First-principles data

We ran TASK on r²SCAN+rVV10 geometries on a shorted capacitor of polar (Pca21) Hf0.5Zr0.5O2 (001) between N-ended TiN(111) electrodes (8 cation planes thick, ordered alloy, rock-salt TiN strained to fit the film, abrupt single-domain model, polarization counted from cubic fluorite, with 1/2 H added for each outermost cation at its top interface) (remark: not checked against measurements; an electrode reconstructed) and found that its Φ_Bn(P↑) − Φ_Bn(P↓), averaged over both interfaces is 0.12 eV.
When a Pca2_1 Hf₀.₅Zr₀.₅O₂(111) ferroelectric capacitor with Pt(111) electrodes under short-circuit boundary conditions (6 cation planes thick, ordered alloy, fcc Pt strained to fit the film, abrupt single-domain model, polarization counted from cubic fluorite, with 1/2 O removed and 1/2 N added for each outermost cation at its top interface) is calculated with LDA on r²SCAN+rVV10 geometries (remark: not checked against measurements; an electrode reconstructed), the Φ_Bn(P↑) − Φ_Bn(P↓), averaged over both interfaces is 0.09 eV.
We ran LDA on r²SCAN+rVV10 geometries on a zero-bias MIM junction of FE Hf₀.₅Zr₀.₅O₂(001) (Pca2_1) with W(110) on both sides (8 cation monolayers, chemically ordered alloy, epitaxially strained bcc W, ideal abrupt monodomain, nonpolar reference cubic fluorite, Nb substituted for the electrode metal in the plane next to the film at the top interface) (remark: not checked against measurements) and found that its Φ_Bn(P↑) − Φ_Bn(P↓), averaged over both interfaces is -0.23 eV and its up-polarity energy with respect to down polarity is 0.58 J m-2.